Simulation summary

- Al1 In1 N6 Sc4 (#12): PBEsol lattice constant a 5.467 Å, lattice constant b 9.368 Å, lattice constant c 5.459 Å, density 5.113 g/cm³, mean distance to the nearest neighbour 2.162 Å, β of the conventional cell 109.6 °
- Ga1 In1 N2 (#156): PBEsol lattice constant a 3.354 Å, lattice constant c 11.00 Å, density 6.587 g/cm³, mean distance to the nearest neighbour 2.009 Å